{"compound": "NaAgPuCl5", "space_group": "C2/c", "method": "r2SCAN+rVV10", "E_form [eV atom⁻¹]": -1.87}
{"compound": "La₃ScAl₈ intermetallic", "space_group": "No. 160", "method": "r2SCAN", "interband imaginary permittivity ε″ at 0.5 eV": 67, "interband imaginary permittivity ε″ at 0.75 eV": 64, "interband imaginary permittivity ε″ at 1 eV": 50, "interband imaginary permittivity ε″ at 1.25 eV": 38, "interband imaginary permittivity ε″ at 1.5 eV": 38, "interband imaginary permittivity ε″ at 2 eV": 28}
{"compound": "ordered Rb₁.₅Na₀.₅CuCl₄", "space_group": "No. 12", "method": "r2SCAN+rVV10", "VB1–VB2 splitting in the spin channel of the VBM [eV]": 0.00}
{"compound": "La₃ZnGa intermetallic", "space_group": "No. 63", "method": "r2SCAN", "density of states at the Fermi energy [per eV per atom]": 0.69}